First-principles data

DFT-r2SCAN gives CuZnCr4Se8 (space group F-43m) (T/K = 600) a 100 × F_cubic/F_harmonic at classical thermal displacements of 26, a Γ_4ph as a percentage of Γ_total for heat-carrying phonons of 11 and a percentage of κ_lat carried by phonon coherences of 5.